formula, symmetry, case, method, result, experimental value
RuPtO4, Cmmm, +1.2% biaxial strain in the (001) plane, r2SCAN, DOS near E_F (about ±0.2 eV) 0.585 states/eV per atom; strain energy E_s 3.981 meV atom⁻¹; avg. in-plane stress (+ = tension) 4.852 GPa, -
Cu3SbS4, P-43m, -, optB88-vdW, DOS near E_F (about ±0.2 eV) 0.373 states/eV per atom; Hill-averaged shear modulus G_H 20.19 GPa; Young's modulus E in the Hill approximation 55.05 GPa; elastic constant C11 86.18 GPa; elastic constant C12 57.81 GPa; elastic constant C44 25.57 GPa, -
MgZrAuZn, F-43m, on the lattice of MgZrAuAg, r2SCAN, DOS near E_F (about ±0.2 eV) 0.402 states/eV per atom; mean Fermi velocity ⟨v_F⟩ 5.898 10⁵ m/s, -
TiWCu, P4/nmm, -, HSE06, DOS near E_F (about ±0.2 eV) 0.397 states/eV per atom, -
Hf2RhCu, P4/mmm, -, r2SCAN, DOS near E_F (about ±0.2 eV) 0.906 states/eV per atom; mean Fermi velocity ⟨v_F⟩ 3.742 10⁵ m/s, -
Sc3InB4, Pmmm, -, HSE06, DOS near E_F (about ±0.2 eV) 0.283 states/eV per atom; Hill-averaged shear modulus G_H 119.9 GPa; Young's modulus E in the Hill approximation 277.5 GPa; ν (Hill average) 0.157; polycrystalline longitudinal sound velocity 7.877 km s⁻¹; transverse elastic wave velocity in the polycrystal 5.023 km s⁻¹, -
Ti3S3Se2Te, R3, "+3.6% uniaxial strain along [0001], other dimensions held", AM05, DOS near E_F (about ±0.2 eV) 0.350 states/eV per atom, -
ZrWS2Te2, P3m1, at 4 GPa, r2SCAN, DOS near E_F (about ±0.2 eV) 0.362 states/eV per atom, -
Ti2ZrS5Se, P3m1, -, r2SCAN+SOC, DOS near E_F (about ±0.2 eV) 0.112 states/eV per atom, -
L12 MnNi3, Pm-3m, +1% uniaxial strain along [001], r2SCAN, DOS near E_F (about ±0.2 eV) 0.484 states/eV per atom; mean Fermi velocity ⟨v_F⟩ 4.676 10⁵ m/s; spin polarisation near the Fermi level -25.47 %; largest on-site spin moment 3.623 μ_B; strain energy E_s 0.589 meV atom⁻¹; uniaxial stress (tension positive) 1.677 GPa, "unstrained MnNi3 (Pm-3m): ordered moment = 3.2 μB (for Mn, ordered alloy)"
GeSi6C, P3m1, -, revTPSS, DOS near E_F (about ±0.2 eV) 0.109 states/eV per atom, -
V2Pt3, I4/mmm, -, PBEsol, DOS near E_F (about ±0.2 eV) 0.671 states/eV per atom; Hill-averaged shear modulus G_H 137.3 GPa; Young's modulus E in the Hill approximation 352.1 GPa; elastic constant C11 555.3 GPa; elastic constant C12 90.13 GPa; elastic constant C13 173.2 GPa, -